{"formula": "methylated amorphous SiO₂ as a model for SiOCH, with 2.8 Si–CH₃ nm⁻² and 1.4 OH nm⁻²", "case": "1,3-dimethylimidazol-2-ylidene adsorbed, cell footprint 1.45 nm²", "xc": "rev-vdW-DF2//r2SCAN+rVV10", "remark": "not checked against measurements; one patch of a glass that a learned potential made; the slab may have a lower form", "non-dissociative adsorption energy (negative if bound) [eV]": -1.23}
{"formula": "clean (0001) facet of Ru", "case": "(cyclopentadienyl)tris(dimethylamido)hafnium adsorbed on a full inhibitor layer of N,N-dimethylaniline (bound by PhNMe2 → C8H10N* + ½ H2; 1.9 per nm²), cell footprint 1.57 nm²", "xc": "r2SCAN+rVV10", "remark": "not checked against measurements", "non-dissociative adsorption energy (negative if bound) [eV]": -0.87}